DFT results

Yb-substituted wurtzite AlN (8.33% cation-site substitution), zero stress, one Al$_{44}$Yb$_{4}$N$_{48}$ special quasirandom structure (SQS), single-domain / DFT (LDA) (remark: the same calculation in r2SCAN+rVV10 missed its lab check) / piezoelectric constant d33: 8.7 pm/V / piezoelectric constant d31: -3.5 pm/V / piezoelectric constant d15: -3.3 pm/V / piezoelectric constant d33,f of a clamped film (along c): 5.91 pm/V
Ga-substituted wurtzite Al$_{0.75}$Sc$_{0.25}$N (25% cation-site substitution), zero stress, one Al$_{24}$Sc$_{12}$Ga$_{12}$N$_{48}$ special quasirandom structure (SQS), single-domain / r2SCAN+rVV10 (remark: this method missed its lab check) / piezoelectric constant d33: 11.7 pm/V / piezoelectric constant d31: -4.5 pm/V / piezoelectric constant d15: -3.0 pm/V / piezoelectric constant d33,f of a clamped film (along c): 7.30 pm/V